Q: What does r²SCAN give for interstitial As in γ-Ca2SiO4 in Pnma?
A: The binding energy of one added As atom is -4.77 eV, the volume that one added As atom takes up is 16.9 Å³ and the change of the cell's net moment with one As atom added is 1 μB.

Q: What does r²SCAN give for interstitial As in AlGe in P-1?
A: The binding energy of one added As atom is -1.59 eV, the volume that one added As atom takes up is 19.7 Å³ and the change of the cell's net moment with one As atom added is 0.00 μB.

Task: estimate the r²SCAN result for the As interstitial in wolframite-type NbO₄Sc (remark: with one Nb atom pushed out of its site, with the framework broken).
Answer: binding energy of one added As atom -6.03 eV

Task: estimate the r²SCAN result for the As interstitial in Al₆MgO₁₀ in Cm.
Answer: binding energy of one added As atom -8.40 eV, volume that one added As atom takes up 19.0 Å³ and change of the cell's net moment with one As atom added 1 μB

Q: What does r²SCAN give for the As interstitial in NiPt₃Si₄ in P2₁/m (remark: with one Si atom pushed out of its site, with the framework broken)?
A: The binding energy of one added As atom is -3.35 eV.